Simulation summary

Formula & Space group & Case & Method & Remark & Result \\
\hline
URuSb & P-62m & Pt_Ru defect (next to 3 Sb and 6 U), 1-in-9 replacement & MS1 & doubtful: the run may have ended in a false, metastable or unconverged electronic or spin state & average DOS within approximately ±0.4 eV of the Fermi level 1.746 states/eV per atom; near-EF spin polarization 76.79 %; total spin magnetic moment of the cell 20.6 μ_B; largest single-site spin moment (m_max) 2.179 μ_B \\
MgSc2Br6 & C2/m & neutral Sc_i defect, supercell of 27 atoms & r2SCAN-L & - & average DOS within approximately ±0.4 eV of the Fermi level 0.483 states/eV per atom \\
Sr2Pd4As3 & I-4m2 & Au_Pd defect (3-fold site), 1-in-20 replacement & DFT-PBEsol & - & average DOS within approximately ±0.4 eV of the Fermi level 0.407 states/eV per atom \\
NbW2Mo8 & C2/m & neutral C_i defect, supercell of 33 atoms & SOGGA & - & average DOS within approximately ±0.4 eV of the Fermi level 0.594 states/eV per atom \\
D03 Fe3Ga & Fm-3m & Ti_Fe defect (next to 4 Fe and 4 Ga), 1-in-24 replacement & DFT-PBEsol & - & average DOS within approximately ±0.4 eV of the Fermi level 0.990 states/eV per atom; near-EF spin polarization -22.13 %; total spin magnetic moment of the cell 43.3 μ_B; largest single-site spin moment (m_max) 2.377 μ_B \\
Au2Bi3 & P63/mmc & Ag substituting for Au, 1 in 12 & DFT-HSE06 & - & average DOS within approximately ±0.4 eV of the Fermi level 0.333 states/eV per atom \\
Hf5IrGa2 & Fmmm & Zr substituting for Hf (6-fold site), 1 in 20 & DFT-PBEsol & - & average DOS within approximately ±0.4 eV of the Fermi level 1.005 states/eV per atom \\
Nb3GaC2 & P63/mmc & Zr substituting for Nb (3-fold site), 1 in 24 & r2SCAN+SOC & - & average DOS within approximately ±0.4 eV of the Fermi level 0.306 states/eV per atom \\